First-principles data

## Mg4SSe2Te (#42)
mBJ results
onset of strong absorption (10 per μm): 4.750 eV
reflectance at 589 nm: 12.87 %
refractive index at 589 nm: 2.119
extinction coefficient at 589 nm: 0.000
refractive index at 193 nm: 2.380
extinction coefficient at 193 nm: 1.712

## Kr (#225), P = 6 GPa
r2SCAN results
onset of strong absorption (10 per μm): 9.412 eV
reflectance at 589 nm: 5.644 %
refractive index at 589 nm: 1.623
extinction coefficient at 589 nm: 0.000
refractive index at 193 nm: 1.763
extinction coefficient at 193 nm: 0.000
expt.: Kr (solid, Fm-3m) at ambient pressure: refractive index 1.346 (at 546.1 nm, solid at the triple point)

## Zn2BaAs2 (#164)
r2SCAN results
onset of strong absorption (10 per μm): 1.724 eV
reflectance at 589 nm: 40.66 %
refractive index at 589 nm: 4.052
refractive index at 193 nm: 1.216
extinction coefficient at 193 nm: 2.354

## stibnite Sb2S3
CAM-B3LYP results
onset of strong absorption (10 per μm): 4.455 eV
reflectance at 589 nm: 26.73 %
refractive index at 589 nm: 3.141
extinction coefficient at 589 nm: 0.000
refractive index at 193 nm: 3.298
extinction coefficient at 193 nm: 3.502
expt.: refractive index 3.308 (at 1550 nm, crystalline state, ellipsometry)

## CuSO4 (#15)
HSE06 results
onset of strong absorption (10 per μm): 4.642 eV
reflectance at 589 nm: 7.489 %
refractive index at 589 nm: 1.754
extinction coefficient at 589 nm: 0.000
refractive index at 193 nm: 1.342
extinction coefficient at 193 nm: 0.414
expt.: CuSO4 (hydrocyanite, orthorhombic, Pnma): refractive index 1.7

## Zn3S2Se (#186), P = 2 GPa
r2SCAN results
onset of strong absorption (10 per μm): 3.974 eV
reflectance at 589 nm: 19.25 %
refractive index at 589 nm: 2.564
extinction coefficient at 589 nm: 0.001
refractive index at 193 nm: 2.722
extinction coefficient at 193 nm: 1.940

## NaGaTe2 (P-4m2), +1% biaxial strain in the (001) plane, other dimensions held
PBEsol results
onset of strong absorption (10 per μm): 2.283 eV
reflectance at 589 nm: 27.67 %
refractive index at 589 nm: 3.182
extinction coefficient at 589 nm: 0.326
refractive index at 193 nm: 1.403
extinction coefficient at 193 nm: 2.118

## AsF3 (#40)
r2SCAN+rVV10 results
onset of strong absorption (10 per μm): 6.243 eV
reflectance at 589 nm: 4.585 %
refractive index at 589 nm: 1.545
extinction coefficient at 589 nm: 0.000
refractive index at 193 nm: 2.417
extinction coefficient at 193 nm: 0.485